First-principles data

WC gives inverse Heusler Mn2CoSi (space group F-43m) a density of states N(E) averaged over approximately EF ± 0.2 eV of 0.753 states/eV per atom, a mean Fermi speed of 1.395 10⁵ m/s, a degree of spin polarisation around EF of 98.28 % and a maximum local spin moment of 2.463 μB.
DFT-PBEsol gives Cs2NaVI6 (space group #164) an average volume per atom of 41.1 Å³/atom.
PET-OMAD-S (machine-learned potential) predicts that NbGeO4 (space group #65) (-2% biaxial strain in the (001) plane) has a total energy per atom referenced to zero strain of 11.96 meV per atom and an average in-plane normal stress (+ tensile, − compressive) of -9.289 GPa.
rVV10 gives C2H8ZnN2O4Te2 (space group #14) (at 8 GPa) (remark: doubtful) an electron band mass of 1.02 mₑ.
rVV10 predicts that L-cysteine form I (C3H7NO2S) has an electron band mass of 2.39 mₑ.
r2SCAN+rVV10 gives HfZrVTe6 (space group #8) an average volume per atom of 29.2 Å³/atom.
DFT-r2SCAN gives In6NP4As (space group P3m1) a bulk modulus B of 71 GPa.
DFT-PBEsol predicts that MnFe5Ni (space group #160) (remark: doubtful) has a formation energy per atom of 0.04 eV atom⁻¹.
DFT-HSE06 predicts that Ge5SSe2Te2 (space group #166) (at 1 GPa) has a calculated smallest direct gap of 0.394 eV.
r2SCAN+rVV10 gives Ru11Si5 (space group #221) a magnetic moment of 0.29 μB/atom.
DFT-PBEsol predicts that Nb2Ni2Zn3 (space group #12) (+2% uniaxial strain along [010]) has a density of states N(E) averaged over approximately EF ± 0.2 eV of 0.640 states/eV per atom, a total energy per atom referenced to zero strain of 2.211 meV per atom and an axial stress under uniaxial loading (tensile positive) of 2.792 GPa.
PET-MAD-S 1.6 (machine-learned potential) gives InAl7As7P (space group #8) (at 6 GPa) an average volume per atom of 21.5 Å³/atom.
DFT (LDA) predicts that Ba2Cu2BiAs (space group P-6m2) (at 1 GPa) has a density of states N(E) averaged over approximately EF ± 0.4 eV of 0.236 states/eV per atom.
r2SCAN-L predicts that MnAu5 (space group Pmmn) (spins ferromagnetic) has a R(589 nm) of 53.24 %, an index of refraction n for 589 nm light of 2.252, an extinction coefficient k at 589 nm of 2.948, an index of refraction n for 193 nm light of 1.414 and an extinction coefficient k at 193 nm of 1.479.
MACE-MPA-0 (machine-learned potential) gives CdPtAu6 (space group #139) an average volume per atom of 18.0 Å³/atom.
MACE-MPA-0 (machine-learned potential) predicts that In2Ga2BAs5 (space group #160) (-1.5% biaxial strain in the (0001) plane) has a total energy per atom referenced to zero strain of 4.284 meV per atom and an average in-plane normal stress (+ tensile, − compressive) of -1.919 GPa.
PET-MAD-S 1.6+D3(BJ) (machine-learned potential) gives HgB2C8N8 (space group #164) an arithmetic mean of the Voigt and Reuss shear moduli of 5.55 GPa, a Hill Young's modulus EH of 14.51 GPa, a c11 of 24.54 GPa, a c12 of 9.80 GPa, a c13 of 5.59 GPa and a c33 of 22.46 GPa.
DFT-HSE06 gives Cd2TaN3 (space group #12) (+1.6% uniaxial strain along [100]) a calculated smallest direct gap of 2.266 eV, a total energy per atom referenced to zero strain of 2.145 meV per atom and an axial stress under uniaxial loading (tensile positive) of 3.386 GPa.
vdW-DF3-opt2 predicts that LiHg2AlSe4 (space group #82) has an electron band mass of 0.12 mₑ.
HSE03 predicts that Rh2ZnCoBi8 (space group I4/mmm) has a density of states N(E) averaged over approximately EF ± 0.4 eV of 0.381 states/eV per atom.
MN15-L predicts that Zn6TeS5 (space group #157) has an electron band mass of 0.21 mₑ.
PET-OMAD-S+D3(BJ) (machine-learned potential) predicts that In3GaAl3N7 (space group #160) (remark: without LO-TO splitting) has a highest Γ-point phonon frequency of 794 cm⁻¹.
PET-OMat-S (machine-learned potential) gives MgHgZn8Se6Te4 (space group #5) an arithmetic mean of the Voigt and Reuss shear moduli of 21.85 GPa, a Hill Young's modulus EH of 56.74 GPa, a Poisson's ratio (Voigt–Reuss–Hill average) of 0.298, a speed of sound (longitudinal, polycrystalline) of 3.776 km s⁻¹, a transverse sound velocity vt of the polycrystalline aggregate of 2.024 km s⁻¹ and a Debye temperature ΘD from the average sound velocity of 224.4 K.
DFT-PBEsol predicts that ZrNbMo2Si2 (space group #31) has a density of states N(E) averaged over approximately EF ± 0.4 eV of 0.600 states/eV per atom, an arithmetic mean of the Voigt and Reuss shear moduli of 108.7 GPa, a Hill Young's modulus EH of 277.9 GPa, a Poisson's ratio (Voigt–Reuss–Hill average) of 0.278, a speed of sound (longitudinal, polycrystalline) of 6.844 km s⁻¹ and a transverse sound velocity vt of the polycrystalline aggregate of 3.794 km s⁻¹.